BiInF6 (R-3)
functional: r²SCAN+rVV10
V/N: 15.6 Å3/atom